Q: What does r2SCAN + a Boltzmann size-effect model give for Re3N in P-6m2 ((0001) top surface, current in that plane and perpendicular to [11-20], single crystal with fully diffuse surfaces) (remark: not checked against measurements; its bulk resistivity comes from a calculation that missed its lab check)?
A: The 295 K resistivity of a 5 nm-thick film is 21.9 micro-ohm cm, the 295 K resistivity of a 10 nm-thick film is 19.4 micro-ohm cm and the 295 K resistivity of a 20 nm-thick film is 18.0 micro-ohm cm.

Task: estimate the r2SCAN + a Boltzmann size-effect model result for Ta3AlC2 MAX phase ((0001) top surface, current along [11-20], single crystal with fully diffuse surfaces) (remark: not checked against measurements; its bulk resistivity comes from a calculation that missed its lab check).
Answer: 295 K resistivity of a 5 nm-thick film 65.6 micro-ohm cm, 295 K resistivity of a 10 nm-thick film 47.6 micro-ohm cm and 295 K resistivity of a 20 nm-thick film 36.7 micro-ohm cm

Q: What does r2SCAN with spin–orbit coupling + a Boltzmann size-effect model give for C49 HfSi2 in Cmcm (averaged over orientations, single crystal with fully diffuse surfaces) (remark: not checked against measurements; its bulk resistivity comes from a calculation that missed its lab check)?
A: The 295 K resistivity of a 5 nm-thick film is 49.0 micro-ohm cm, the 295 K resistivity of a 10 nm-thick film is 36.4 micro-ohm cm, the 295 K resistivity of a 20 nm-thick film is 29.4 micro-ohm cm and the 295 K resistivity of a 50 nm-thick film is 25.1 micro-ohm cm.

Q: What does r2SCAN + a Boltzmann size-effect model give for Y2Rh3Ge in R-3m ((10-10) top surface, current in that plane and perpendicular to [-12-10], single crystal with fully diffuse surfaces) (remark: not checked against measurements; its bulk resistivity comes from a calculation that missed its lab check)?
A: The 295 K resistivity of a 5 nm-thick film is 22.2 micro-ohm cm, the 295 K resistivity of a 10 nm-thick film is 19.2 micro-ohm cm and the 295 K resistivity of a 20 nm-thick film is 17.7 micro-ohm cm.